First-principles data

compound & space group & case & functional & remark & defect formation energy at mid-gap [eV] \\
\hline
Sr$_{6}$TiO$_{8}$ & No. 225 & Al incorporated on the Ti sublattice, in the growth that favours it most & r2SCAN with HSE06 band edges & further charges may be stable & 0.72 \\